Calculated properties

We ran DFT-r2SCAN on cubic Cu6 Mg1 O8 (No. 225) and found that its R at λ = 450 nm is 26 %, its R at λ = 550 nm is 29 %, its R at λ = 633 nm is 27 % and its R at λ = 650 nm is 26 %. We ran DFT-r2SCAN on tetragonal Fe1 Ir1 Mn2 (No. 119) and found that its R at λ = 450 nm is 55 %, its R at λ = 550 nm is 59 %, its R at λ = 633 nm is 57 % and its R at λ = 650 nm is 58 %. When hcp metallic lithium (No. 194) is calculated with DFT-r2SCAN, the R at λ = 450 nm is 93 %, the R at λ = 550 nm is 93 %, the R at λ = 633 nm is 92 % and the R at λ = 650 nm is 92 %. When Sc2ZnAl3 (Fmmm) is calculated with DFT-r2SCAN, the R at λ = 450 nm is 43 %, the R at λ = 550 nm is 49 %, the R at λ = 633 nm is 53 % and the R at λ = 650 nm is 53 %. We ran r2SCAN+rVV10 on rhombohedral La8 O1 P3 Se4 (No. 166) and found that its R at λ = 450 nm is 24 %, its R at λ = 550 nm is 16 %, its R at λ = 633 nm is 8 % and its R at λ = 650 nm is 8 %. When tetragonal Al1 Sc1 Zr1 (No. 129) is calculated with DFT-r2SCAN, the R at λ = 450 nm is 49 %, the R at λ = 550 nm is 53 %, the R at λ = 633 nm is 55 % and the R at λ = 650 nm is 55 %. When tetragonal Cu1 Ni5 Rh2 (No. 139) is calculated with DFT-r2SCAN, the R at λ = 450 nm is 70 %, the R at λ = 550 nm is 69 %, the R at λ = 633 nm is 73 % and the R at λ = 650 nm is 73 %. When La2Mg3Al (R-3m) is calculated with DFT-r2SCAN, the R at λ = 450 nm is 62 %, the R at λ = 550 nm is 65 %, the R at λ = 633 nm is 65 % and the R at λ = 650 nm is 65 %. When orthorhombic La1 Sc1 Zn10 (No. 47) is calculated with DFT-r2SCAN, the R at λ = 450 nm is 61 %, the R at λ = 550 nm is 56 %, the R at λ = 633 nm is 58 % and the R at λ = 650 nm is 58 %. When tetragonal In2 Pd9 Sc1 (No. 123) is calculated with DFT-r2SCAN, the R at λ = 450 nm is 63 %, the R at λ = 550 nm is 64 %, the R at λ = 633 nm is 56 % and the R at λ = 650 nm is 56 %. We ran DFT-r2SCAN on La4Pd2Cu5 (P2/m) and found that its R at λ = 450 nm is 46 %, its R at λ = 550 nm is 49 %, its R at λ = 633 nm is 55 % and its R at λ = 650 nm is 56 %. When monoclinic Ba2 Ge1 Sn2 (No. 12) is calculated with DFT-r2SCAN, the R at λ = 450 nm is 50 %, the R at λ = 550 nm is 46 %, the R at λ = 633 nm is 47 % and the R at λ = 650 nm is 47 %. We ran r2SCAN+rVV10 on orthorhombic Bi3 La2 Sn3 (No. 47) and found that its R at λ = 450 nm is 63 %, its R at λ = 550 nm is 66 %, its R at λ = 633 nm is 65 % and its R at λ = 650 nm is 65 %. When tetragonal Al4 Au1 Ga3 Sr2 (No. 115) is calculated with DFT-r2SCAN, the R at λ = 450 nm is 59 %, the R at λ = 550 nm is 58 %, the R at λ = 633 nm is 55 % and the R at λ = 650 nm is 53 %. We ran DFT-r2SCAN on tetragonal Mg2 Ru1 Sc1 (No. 99) and found that its R at λ = 450 nm is 57 %, its R at λ = 550 nm is 47 %, its R at λ = 633 nm is 48 % and its R at λ = 650 nm is 48 %. When rhombohedral P3 S1 Te3 Y8 (No. 166) is calculated with r2SCAN+rVV10, the R at λ = 450 nm is 29 %, the R at λ = 550 nm is 28 %, the R at λ = 633 nm is 29 % and the R at λ = 650 nm is 31 %. We ran DFT-r2SCAN on tetragonal Au5 In1 Sc4 (No. 123) and found that its R at λ = 450 nm is 42 %, its R at λ = 550 nm is 49 %, its R at λ = 633 nm is 55 % and its R at λ = 650 nm is 57 %. When tetragonal Sn12 Sr3 Y1 (No. 123) is calculated with DFT-r2SCAN, the R at λ = 450 nm is 75 %, the R at λ = 550 nm is 82 %, the R at λ = 633 nm is 82 % and the R at λ = 650 nm is 82 %. When tetragonal Ca1 In6 Sn1 (No. 123) is calculated with DFT-r2SCAN, the R at λ = 450 nm is 83 %, the R at λ = 550 nm is 82 %, the R at λ = 633 nm is 83 % and the R at λ = 650 nm is 83 %. When tetragonal Al1 Ir4 Mg3 (No. 123) is calculated with DFT-r2SCAN, the R at λ = 450 nm is 49 %, the R at λ = 550 nm is 49 %, the R at λ = 633 nm is 55 % and the R at λ = 650 nm is 56 %. We ran DFT-r2SCAN on orthorhombic Ba1 In2 Sn4 (No. 65) and found that its R at λ = 450 nm is 69 %, its R at λ = 550 nm is 68 %, its R at λ = 633 nm is 67 % and its R at λ = 650 nm is 68 %. When orthorhombic Al5 Pd6 (No. 71) is calculated with DFT-r2SCAN, the R at λ = 450 nm is 39 %, the R at λ = 550 nm is 59 %, the R at λ = 633 nm is 71 % and the R at λ = 650 nm is 73 %. We ran DFT-r2SCAN on SrMgAgIn2 (Imm2) and found that its R at λ = 450 nm is 55 %, its R at λ = 550 nm is 59 %, its R at λ = 633 nm is 56 % and its R at λ = 650 nm is 55 %. When rhombohedral Ca2 Cu1 Si1 (No. 160) is calculated with r2SCAN+rVV10, the R at λ = 450 nm is 42 %, the R at λ = 550 nm is 49 %, the R at λ = 633 nm is 44 % and the R at λ = 650 nm is 45 %. We ran DFT-r2SCAN on Ta2W5Mo5 (C2/m) and found that its R at λ = 450 nm is 55 %, its R at λ = 550 nm is 56 %, its R at λ = 633 nm is 59 % and its R at λ = 650 nm is 59 %. When monoclinic Mo4 Nb1 W1 (No. 12) is calculated with DFT-r2SCAN, the R at λ = 450 nm is 60 %, the R at λ = 550 nm is 56 %, the R at λ = 633 nm is 60 % and the R at λ = 650 nm is 61 %. When tetragonal Ga4 Mg1 Pt3 Sr2 (No. 115) is calculated with DFT-r2SCAN, the R at λ = 450 nm is 55 %, the R at λ = 550 nm is 62 %, the R at λ = 633 nm is 67 % and the R at λ = 650 nm is 67 %. We ran DFT-r2SCAN on tetragonal Ga1 Pt5 Zn4 (No. 123) and found that its R at λ = 450 nm is 48 %, its R at λ = 550 nm is 54 %, its R at λ = 633 nm is 59 % and its R at λ = 650 nm is 59 %. We ran DFT-r2SCAN on Mn2Ni9Zn (P4/mmm) and found that its R at λ = 450 nm is 59 %, its R at λ = 550 nm is 60 %, its R at λ = 633 nm is 62 % and its R at λ = 650 nm is 61 %. We ran DFT-r2SCAN on orthorhombic ordered Mg0.25Zn0.75 (No. 59) and found that its R at λ = 450 nm is 79 %, its R at λ = 550 nm is 79 %, its R at λ = 633 nm is 76 % and its R at λ = 650 nm is 75 %. We ran DFT-r2SCAN on tetragonal ordered Hf1.5Zr0.5Ag (No. 99) and found that its R at λ = 450 nm is 56 %, its R at λ = 550 nm is 51 %, its R at λ = 633 nm is 53 % and its R at λ = 650 nm is 54 %. When AuZn3 (Pmmn) is calculated with DFT-r2SCAN, the R at λ = 450 nm is 71 %, the R at λ = 550 nm is 65 %, the R at λ = 633 nm is 63 % and the R at λ = 650 nm is 63 %.